3C-carborundum in F-43m, C-site Nb, charge state +3, off-site Nb (interstitial–vacancy-like), free-carrier scattering neglected, defect concentration 1×10²⁰ cm⁻³ / r2SCAN + T-matrix and Boltzmann transport (remark: this method missed its lab check on dopants that give free carriers; the defect's scattering is probably a little low; may not be converged in the phonon mesh) / lattice thermal conductivity at 300 K (with only the defect's force-constant change): 200 W/(m K)